| Crystal | Symmetry | System | Method | Remark | Result |
|---|---|---|---|---|---|
| bond scission of adsorbed CH2C(CH)O that gives CH2C(C)O* and H* on ruthenium (0001) | - | - | rev-vdW-DF2 | this method missed its lab check | activation barrier from the adsorbed reactant 0.37 eV |
| bixbyite indium oxide | - | nearest-neighbor Ti_In–V_In pair, global-minimum configuration found for each charge state | r²SCAN | not checked against measurements | relaxation volume (charge -2, Fermi level at the valence band top) -2.3 Å³; relaxation volume (charge -2, Fermi level at the conduction band bottom) -13.1 Å³; slope of the formation energy with tensile biaxial strain in the (001) plane (charge -2, Fermi level at the valence band top, minimum over orientations) -26 meV/%; slope of the formation energy with tensile biaxial strain in the (001) plane (charge -2, Fermi level at the valence band top, maximum over orientations) 60 meV/%; slope of the formation energy with tensile strain under uniaxial stress along [110] (charge -2, Fermi level at the valence band top, minimum over orientations) -24 meV/%; slope of the formation energy with tensile strain under uniaxial stress along [110] (charge -2, Fermi level at the valence band top, maximum over orientations) 44 meV/% |
| bare W(110) slab | - | MoF6 adsorbed on a full inhibitor layer of acetylacetone (enol) (bound by Hacac → C5H7O2* + ½ H2; 2.7 per nm²), 1.48 nm² supercell | r2SCAN+rVV10 | it binds more strongly between the inhibitors; the adsorbed precursor is ionized, so this holds only at about one per cell | shortest distance from the molecule's F to an inhibitor's H 2.14 Å; height of the precursor's Mo above the undisturbed layer's top heavy atom 2.3 Å; net Bader charge of the adsorbed molecule -0.78 e |
| monoclinic HfO2 | P21/c | interstitial C, charge -1, spin 1/2, about C1 symmetry, nucleus: O with 4 Hf at 2.12 to 2.32 Å, 2.64 Å from the atom with the most spin | DD-PBE0 on HSE06 geometries | this charge is never the stable one; the sign means little, as η is near 1 | quadrupole coupling eQVzz/h of ¹⁷O 0.51 MHz |
| 2H-molybdenum ditelluride | P63/mmc | Ti_Mo | DD-RSH-CAM | this method missed its lab check on levels | zero phonon line (hole capture at charge -2) 0.69 eV; relaxation energy (hole capture at charge -2) 0.07 eV; emission peak if radiative (hole capture at charge -2) 0.62 eV; emission width at 300 K (hole capture at charge -2) 0.14 eV |
| NH2/TiN(100), N/Ti-terminated surface | - | surface cell area 1.07 nm² | rev-vdW-DF2 | not checked against measurements | mean formation energy per adsorbate (12.1 per nm², against NH3(g) and H2(g)) -0.23 eV |
| β-Si3N4(0001) with 6.0 × 10¹⁴ cm⁻² OH and 6.0 × 10¹⁴ cm⁻² NH | - | reaction O-H* + Hf(NMe2)4 → O-Hf(NMe2)3* + HNMe2 (Hf(NMe2)4 = tetrakis(dimethylamido)hafnium) at a full inhibitor layer of (dimethylamino)trimethylsilane (bound by SiMe3(NMe2) + H* → SiC3H9* + C2H7N; 2.0 per nm²), less one molecule per cell,, 1.50 nm² supercell | optB88-vdW//r2SCAN+rVV10 | not checked against measurements; the slab has a lower form | reaction energy (from the separated reactants to the adsorbed products) -2.65 eV; reaction energy (from the separated reactants to the separated products) -2.16 eV |
| adsorbate-free GaAs(001)-β2(2×4) | - | reaction SiH4(g) → SiH3* + H* (dissociative adsorption; SiH3 goes to the As atom and H to the Ga atom) at a threefold atom at the trench's edge and the dimer atom that it bears (bare Ga and bare As), 2.55 nm² surface cell | r2SCAN+rVV10 | not checked against measurements | adsorption energy before reaction (negative if bound) -0.34 eV; reaction energy (from the separated reactants to the product) -0.70 eV |
| iridium oxide | P42/mnm | fluorine diffusing interstitially | r2SCAN+rVV10 on rescaled r2SCAN geometries | not checked against measurements | migration barrier for diffusion along [001] (without zero-point energy) 0.37 eV; migration barrier for diffusion along [001] (with zero-point energy from r2SCAN) 0.34 eV |
| amorphous In-Zn oxide (In:Zn = 2:1) | - | O atom (neighbours In at 2.08 Å (which has 6 O), In at 2.10 Å (5 O), In at 2.23 Å (3 O); 2.43 Å from the defect) at an O vacancy holding one H (charge -1; as H on metal; the missing O was bonded to 3 In; nearest metals In at 1.5 Å, In at 2.1 Å, In at 2.4 Å, Zn at 2.4 Å and In at 3.6 Å) | LAK ΔSCF on r2SCAN geometries | not checked against measurements; a learned potential made the glass; it may ionize in a larger cell; metals trap two of the electrons, and in HSE06 such forms are almost never as stable as charge +1; includes a lasting rearrangement of the glass; without the cell's charged background, about 0.2 eV higher per unit of positive charge | core-level O 1s binding-energy shift (relative to its element's mean in the defect-free film) -0.68 eV |
| a free-standing (0001) film of 10 cation layers cut from wurtzite (P63mc) GaN | - | 2×2 cell, with 3 × (OH⁻ added on the positive face and H⁺ added on the negative face) per 35 Å² cell | r2SCAN+rVV10 | the same calculation in HSE06 missed its lab check; sensitive to the arrangement of H; the k-mesh can miss a band edge | ionisation energy (from the bulk band edge, polarization's positive face) 7.17 eV; ionisation energy (from the bulk band edge, polarization's negative face) 4.09 eV |
| diamond-cubic germanium | - | Zn_Ge | HSE | - | distance from the Zn atom to its nearest neighbour, Ge (charge 0) 2.37 Å; displacement of the Zn atom from the lattice site (charge 0) 0.01 Å; distance from the Zn atom to its nearest neighbour, Ge (charge -1) 2.38 Å; displacement of the Zn atom from the lattice site (charge -1) 0.03 Å; distance from the Zn atom to its nearest neighbour, Ge (charge -2) 2.37 Å; displacement of the Zn atom from the lattice site (charge -2) 0.05 Å |
| decomposition of adsorbed Al(Me-amd)(CH3)2 to surface-bound Al(Me-amd)(CH3) and CH3 fragments over Al/Co-terminated CoAl(110) | - | Me-amd: N,N'-dimethylacetamidinate | harmonic transition-state theory on r2SCAN+rVV10//rev-vdW-DF2 | the same calculation in rev-vdW-DF2 missed its lab check on barriers; the slab's lower magnetic state isn't used | log10 of the backward rate constant in s⁻¹ (300 °C, per site at unit coverages) 6.6; log10 of the reaction probability per collision from the gas (300 °C) 0.0 |
| copper | Fm-3m | isolated 3.1 nm thick (111) slab, 15-atomic-layer slab, ordered N adsorption on the top side at a coverage of 9 × 10¹⁴ atoms/cm² | RPBE on rescaled r2SCAN geometries | this method missed its lab check on elements' work functions | work function (mean of the top and bottom faces) 5.47 eV |
| rutile-structured TiO2 with Ti-site Zr substitution (1 in 8 f.u.) | - | monodomain P1 film, (101) orientation, epitaxially clamped to SnO2, axes of the rutile aristotype, constant-strain response at 0 K | GGA-PBEsol | the same calculation in r2SCAN+rVV10 missed its lab check; for one orientation of the dopants; the cell is polar, so this may be a frozen ferroelectric's response; undoped rutile TiO2 comes out much too soft | lowest principal static permittivity 51.5; middle principal static permittivity 96.4; highest principal static permittivity 170 |
| bare Co(0001) slab | - | HfCl4 adsorbed on a full inhibitor layer of 3-hexyne (bound by hexyne → C6H9* + ½ H2; 3.4 per nm²), 1.47 nm² supercell | optB88-vdW//r2SCAN+rVV10 | not checked against measurements | molecular adsorption energy (negative if bound) -0.53 eV |